Calculated properties

According to r2SCAN+rVV10, Sn3Cl8 in P21/c has a mean first-shell distance at the Cl site of 2.519 Å.
At the r2SCAN+D3(BJ) level, C18Cl12 in C2/c shows a mean first-shell distance at the Cl site of 1.714 Å.
At the r2SCAN+D3(BJ) level, thionyl chloride in P21/m, monoclinic shows a mean first-shell distance at the Cl site of 2.100 Å.
According to PBEsol, BaTeCl6 in C2, monoclinic has a mean first-shell distance at the Cl site of 2.550 Å.